Calculations on In(Be) in ZnBeSiO4 [R3, rhombohedral] with the study of a defect in HSE06 (with r2SCAN's lattice and size correction) yield a In's donor level below the conduction-band bottom, by HSE06 of 1.53 eV, a defect's acceptor level by HSE06, above the valence-band top of 4.58 eV and a defect's deepest level by HSE06, from the nearer band edge of 1.53 eV.